| formula | space group | case | method | near-Fermi-level density of states (DOS, window half-width ≈ 0.2 eV) [states/eV per atom] | E<sub>strain</sub> [meV atom⁻¹] | average in-plane normal stress (+ tensile, − compressive) [GPa] |
|---|---|---|---|---|---|---|
| Nb<sub>8</sub>Au | I4/mmm | +2% biaxial (001) strain at constant perpendicular cell length | PBEsol | 0.905 | 17.85 | 7.753 |